4H-Ge [P63/mmc], (0001) surface, 6.6 Å film, hydrogen-capped by PBEsol+D3(BJ)+SOC (remark: doubtful: it includes the strain energy of another functional's geometry) -> surface energy relative to the bulk and H2 molecules 0.454 J/m²
2H-silicon carbide [P6$_{3}$mc], (10$\bar{1}$0)-oriented surface, 8.0 Å film with H-terminated surfaces by PBE -> surface energy relative to the bulk and H2 molecules -0.044 J/m²
SiGe [R-3m], (10-10) surface, 6.9 Å film, hydrogen-capped by PBEsol -> surface energy relative to the bulk and H2 molecules 0.351 J/m²